{"compound": "RbNa2(O2)2", "space_group": "#1", "method": "r2SCAN", "net magnetization [T]": 0.11, "spin polarisation P(EF) [%]": -100}
{"compound": "Na2HAsO4", "space_group": "#4", "method": "r2SCAN", "enthalpy of formation [eV per atom]": -1.67}
{"compound": "SiS2", "space_group": "#14", "method": "r2SCAN+rVV10", "effective mass of electrons in the layer plane [m_0]": 0.49, "DOS effective mass md* of the conduction band [m_0]": 2.2, "conduction-band effective DOS at 300 K [cm⁻³]": 7.9e+19, "energy offset of the second conduction band from the first [eV]": 0.00, "effective mass (holes) [m_0]": 2.6, "in-plane hole mass [m_0]": 1.8}
{"compound": "BaMnVF7", "space_group": "C2/c", "method": "r2SCAN+U shifted to the HSE06 gap", "real part of the refractive index for E ∥ c at 589 nm": 1.57, "refractive index n along [100] at λ = 589 nm": 1.59, "refractive index for 589 nm light polarised parallel to the b-axis": 1.62}
{"compound": "ZnCo(PO4)(OH)", "space_group": "#2", "method": "r2SCAN+U", "Néel temperature TN [K]": 4.1, "mean-field transition temperature TMF [K]": 9.9, "Curie–Weiss temperature [K]": 0.31, "bandwidth of spin-wave excitations [meV]": 2.5, "fastest spin-wave speed [km s⁻¹]": 0.63}
{"compound": "Zr3TiBi4", "space_group": "Pmmn", "method": "r2SCAN+rVV10", "magnetic moment per atom [Bohr magnetons per atom]": 0.00}
{"compound": "CaPdZn", "space_group": "#189", "method": "r2SCAN", "ε″ (interband, 0.5 eV)": 70, "ε″ (interband, 0.75 eV)": 53, "ε″ (interband, 1 eV)": 37, "ε″ (interband, 1.25 eV)": 40, "ε″ (interband, 1.5 eV)": 24, "ε″ (interband, 2 eV)": 9.4}
{"compound": "La3CoNi", "space_group": "C2/m", "method": "r2SCAN", "mean Bader basin volume V_Bader of La [Å³]": 28.1, "mean Bader basin volume V_Bader of Co [Å³]": 22.7, "mean Bader basin volume V_Bader of Ni [Å³]": 21.1}
{"compound": "Cs3TbAc2Se6", "space_group": "#12", "method": "r2SCAN+rVV10 shifted to the HSE06 gap", "n(0)": 2.20, "high-frequency relative permittivity": 4.83, "refractive index at 589 nm": 2.32, "birefringence in the long-wavelength limit": 0.071, "589 nm birefringence": 0.096, "Abbe number (νd)": 12}
{"compound": "K2Sb(SO4)F3", "space_group": "#19", "method": "r2SCAN + SOC", "spin splitting ΔEVB [meV]": 0.00, "conduction band spin-splitting energy [meV]": 10}
{"compound": "Li3AuS2", "space_group": "#72", "method": "r2SCAN", "⟨q_Bader⟩(Li) [e]": 0.89, "⟨q_Bader⟩(Au) [e]": -0.07, "⟨q_Bader⟩(S) [e]": -1.30}
{"compound": "TlNpSnCl6", "space_group": "#163", "method": "r2SCAN+rVV10", "DOS effective mass md* of the conduction band [m_0]": 16, "conduction-band effective DOS at 300 K [cm⁻³]": 1.6e+21, "E(next same-spin CB) − E(lowest CB) [eV]": 0.00, "hole DOS effective mass [m_0]": 16, "Nv at 300 K [cm⁻³]": 1.6e+21, "separation of the two highest valence bands in the VBM spin channel [eV]": 0.00}